Computed values

Calculations on the reaction Mo(NtBu)2(NMe2)2 → Mo(NtBu)2(NMe2)* + NMe2* (Mo(NtBu)2(NMe2)2 = bis(tert-butylimido)bis(dimethylamido)molybdenum) at a full inhibitor layer of bis(dimethylamino)dimethylsilane (bound by SiMe2(NMe2)2 → SiC4H12N* + C2H6N*; 1.1 per nm²) on bare TiN(100) (1.78 nm² cell) with r2SCAN+rVV10 yield a net Bader charge of the reacting Ti atom at the TS of 1.96 e, a net Bader charge of the reacting Mo atom at the TS of 2.00 e and a net Bader charge of the reacting N atom at the TS of -1.15 e.